Computed values

| Crystal | System | Theory | Remark | Segregation energy from a substitutional site in bulk W (negative if bound) [eV] |
|---|---|---|---|---|
| Mg in bcc W at the Σ = 3 symmetric tilt boundary, GB plane (112), rotation axis [1-10] | replacing the least crowded tungsten atom, one solute atom for every 0.74 nm² | r²SCAN | this method missed its lab check | 0.13 |